DFT (r2SCAN) run on BN (boron nitride) (space group F-43m), glide on (111) with slip vector 1/6[11-2], in the glide set, under 2% compressive biaxial strain in the plane finished: magnitude of the slip displacement vector = 1.444 Å